r²SCAN on HSE06 geometries predicts that a complex of N on the O site and an Y vacancy defect in C-type Y2O3 (S = 1/2 center of charge +1 and roughly C1 symmetry, on the Y site coordinated by 6 O at 2.28 Å on average) has a combined contribution of all nitrogen atoms to the net spin magnetisation of 0.63 electrons, a combined contribution of all oxygen atoms to the net spin magnetisation of 0.34 electrons and a combined contribution of all yttrium atoms to the net spin magnetisation of 0.03 electrons.
PBEsol on HSE06 geometries predicts that a complex of N on the O site and O on the N site in sinoite (Si2N2O) (spin-1/2 center with charge -1 and roughly C1 symmetry) (remark: this charge is never the stable one) has a combined contribution of all nitrogen atoms to the net spin magnetisation of 0.23 electrons, a combined contribution of all oxygen atoms to the net spin magnetisation of 0.14 electrons and a combined contribution of all silicon atoms to the net spin magnetisation of 0.63 electrons.
r²SCAN on HSE06 geometries predicts that N on O's site next to Na on Zn's site in wurtzite ZnO [P63mc] (charge -1, spin 1/2, about C3v symmetry) has a combined contribution of all nitrogen atoms to the net spin magnetisation of 0.83 electrons, a combined contribution of all sodium atoms to the net spin magnetisation of 0.03 electrons, a combined contribution of all oxygen atoms to the net spin magnetisation of 0.09 electrons and a combined contribution of all zinc atoms to the net spin magnetisation of 0.05 electrons.
r²SCAN on HSE06 geometries gives vanadium on the Si site in beta-Si3N4 (q = 0, S = 1/2, approximate Cs symmetry) a combined contribution of all nitrogen atoms to the net spin magnetisation of -0.01 electrons, a combined contribution of all silicon atoms to the net spin magnetisation of 0.04 electrons and a combined contribution of all vanadium atoms to the net spin magnetisation of 0.96 electrons.